Simulation summary

Crystal & Space group & Case & Theory & Remark & Maximum zone-center phonon frequency (no LO-TO splitting) [cm⁻¹] \\
\hline
YP (yttrium phosphide) & Fm-3m, no. 225 & - & DFT-LDA & without LO-TO splitting & 264 \\
C$_{11}$H$_{24}$Cl$_6$In$_2$Te$_2$ & P-1, no. 2 & - & rVV10 & without LO-TO splitting & 3057 \\
Zn4SSeTe2 & I-42m & - & Stillinger-Weber (force field) & without LO-TO splitting & 410 \\
tetragonal calcium titanate perovskite & - & +1.5% strain along [110], no Poisson relaxation & rigid-ion Morse (force field) & without LO-TO splitting & 883 \\
InAl3N2Sb2 & Cmm2 & - & PET-OMAD-S (machine-learned potential) & without LO-TO splitting & 701 \\
InV$_5$C$_2$ & Immm, no. 71 & - & PET-OMat-S (machine-learned potential) & without LO-TO splitting & 631 \\
Ge4SnSTe4 & R-3m & - & PET-OMAD-S (machine-learned potential) & without LO-TO splitting & 201 \\
Ga$_4$Ca$_2$SrO$_9$ & R32, no. 155 & - & MACE-MPA-0+D3(BJ) (machine-learned potential) & without LO-TO splitting & 722 \\
Nb$_2$CuSb$_3$ & P-4m2, no. 115 & - & MACE-MPA-0 (machine-learned potential) & without LO-TO splitting & 194 \\
Nb8CuNi3Ag12 & R-3m & - & PET-OMat-S (machine-learned potential) & without LO-TO splitting & 311 \\
AuFe$_4$Ti$_5$ & P4/mmm, no. 123 & - & GGA-PBEsol & without LO-TO splitting & 379 \\
Ti3Cu & Pm-3m & - & MACE-MPA-0 (machine-learned potential) & without LO-TO splitting & 226 \\